According to r2SCAN+rVV10, CsNaAl$_2$Br$_8$ in R$\bar{3}$ has a conduction-band density-of-states effective mass of 0.37 m_e, a CB effective density of states at 300 K of 5.6e+18 cm^-3, a splitting between the lowest and second-lowest conduction bands of 1.00 eV, a hole effective mass m$_p$* of 8.5 m_e, a hole DOS mass m$_{dh}$ of 17 m_e and a N$_V$ (300 K) of 1.8e+21 cm^-3.
At the r2SCAN meta-GGA level, Y$_2$IrPd$_3$In$_2$ in P3m1 shows an ε″ (interband, 3 eV) of 8.7 and an ε″ (interband, 5 eV) of 7.2.
According to r2SCAN+rVV10, NaNpH$_2$Cl$_8$ in P$\bar{1}$ has a 24 component of the elastic stiffness tensor in Voigt notation of 2.6 GPa, a 25 component of the elastic stiffness tensor in Voigt notation of 0.2 GPa, a 26 component of the elastic stiffness tensor in Voigt notation of 1.5 GPa, a 34 component of the elastic stiffness tensor in Voigt notation of -0.6 GPa, a 35 component of the elastic stiffness tensor in Voigt notation of -0.9 GPa and a 36 component of the elastic stiffness tensor in Voigt notation of 1.1 GPa.
According to r2SCAN meta-GGA, Y$_4$Ru$_3$Zn in P4/mmm has an unscreened plasma frequency of 4.39 eV, an RMS Fermi velocity of 5.47 ×10⁵ m/s, a figure of merit ρ$_{0λ}$ of 15.1 ×10⁻¹⁶ Ω m², a smallest principal plasma frequency of 4.00 eV, a maximum plasma energy ħω_p of 5.08 eV and a product of resistivity and electron mean free path along the most favourable axis of 12.2 ×10⁻¹⁶ Ω m².
According to r2SCAN meta-GGA, LaFe$_2$GeP in I4mm has a ρ × λ (worst axis) of 46.4 ×10⁻¹⁶ Ω m².
According to r2SCAN meta-GGA, HfTiGe2Sb2 in P4mm has an ε″ (interband, 3 eV) of 21 and an ε″ (interband, 5 eV) of 14.
According to r2SCAN+rVV10, CuSnSbTe$_3$ in P2$_1$/m has a V$_{zz}$(Sb) of -2.96 ×10²¹ V/m², an EFG asymmetry (Sb) of 0.18, a Sb quadrupolar coupling constant C$_Q$ (absolute value) of 38.9 MHz and a position of the highest-frequency peak in the antimony NQR spectrum of 11.6 MHz.
At the r2SCAN meta-GGA level, Ba3(PO4)2 in P21/c shows a barium 5p occupation number per atom of 5.9, an occupied Ba 5p band centre relative to the VBM of -10.51 eV, a phosphorus 3p occupation number per atom of 1.1, an occupied P 3p band centre relative to the VBM of -4.36 eV, an oxygen 2p occupation number per atom of 5.2 and an occupied O 2p band centre relative to the VBM of -2.13 eV.
According to r2SCAN meta-GGA, Ba2Ir2In3 in C2/m has a reflectivity for light of wavelength 450 nm of 46 %, a reflectivity for light of wavelength 550 nm of 44 %, a reflectivity for light of wavelength 633 nm of 48 % and a reflectivity for light of wavelength 650 nm of 49 %.
At the r2SCAN meta-GGA level, RhIrCu in P4/nmm shows a C$_{abs}$/V of a small sphere in water (400–700 nm) of 8.9 μm²/μm³ and a C$_{abs}$/V of a small sphere in water (700–1350 nm) of 2.0 μm²/μm³.
At the r2SCAN meta-GGA level, YTiO$_3$F in C2/m shows a NN Ti–O separation of 1.83 angstrom, a NN Y–O separation of 2.17 angstrom and a NN Y–F separation of 2.26 angstrom.
At the r2SCAN meta-GGA level, skutterudite CeOs$_4$Sb$_{12}$ shows a ΔE$_f$ of -0.23 eV/atom.
According to r2SCAN meta-GGA, AgSbSe$_2$ in R$\bar{3}$m has an ε″ (interband, 0.5 eV) of 0.00, an ε″ (interband, 0.75 eV) of 0.82, an ε″ (interband, 1 eV) of 1.9, an ε″ (interband, 1.25 eV) of 14, an ε″ (interband, 1.5 eV) of 11 and an ε″ (interband, 2 eV) of 42.
According to r2SCAN meta-GGA, Ir$_3$Cu$_2$ in R$\bar{3}$m has a N(E$_F$) with SOC of 0.77 per eV per atom and a cohesive energy E$_c$ including the spin-orbit interaction of 5.33 eV/atom.
According to r2SCAN meta-GGA, EuYCuSeS$_2$ in Cmcm has a europium 5d occupation number per atom of 1.4, a europium 4f occupation number per atom of 6.9, an occupied Eu 4f band centre relative to the VBM of -0.10 eV, an yttrium 4d occupation number per atom of 1.9, a copper 3d occupation number per atom of 9.7 and an occupied Cu 3d band centre relative to the VBM of -3.18 eV.
At the HSE06 hybrid DFT level, FeCr$_2$TiO$_6$ in P1 shows a theoretical smallest direct gap of 2.19 eV.